OFR2 gives Ag₂Au₇(0001) (P-31m) (14.2 Å film) (remark: doubtful: it includes the strain energy of another functional's geometry) a surface energy per unit area of 0.86 J/m^2.

r2SCAN+SOC gives AlCsH₂(100) (Cmcm) (5.9 Å film) (remark: doubtful: it includes the strain energy of another functional's geometry) a surface energy per unit area of 0.30 J/m^2.

r2SCAN+D4 predicts that BiLaO₂Te(100) (I4mm) (8.1 Å film) has a surface energy per unit area of 0.89 J/m^2.

r2SCAN+rVV10+SOC gives AgW₇(010) (Cmmm) (8.9 Å film) (remark: doubtful: it includes the strain energy of another functional's geometry) a surface energy per unit area of 3.45 J/m^2.

PET-OMat-S (machine-learned potential) predicts that Cu₃SiTi₂(10-10) (P6₃/mmc) (4.2 Å film) has a surface energy per unit area of 1.86 J/m^2.

DFT-PBEsol predicts that the (10-10) surface of MgLaPd2Ge2 (P-3m1) (11.2 Å film) has a surface energy per unit area of 1.55 J/m^2.

hybrid DFT (HSE06) predicts that the (010) surface of Y3Ni2Si2 (Immm) (8.1 Å film) (remark: doubtful: it includes the strain energy of another functional's geometry) has a surface energy per unit area of 1.52 J/m^2.

SevenNet-0 (machine-learned potential) predicts that ClO₂SbSr(010) (P2₁/m) (4.2 Å film) has a surface energy per unit area of 0.33 J/m^2.